formula  symmetry  system  theory  cleavage energy [J/m2]
MnNiSTe  R3m  freestanding sheet, 1 layer  rVV10  0.48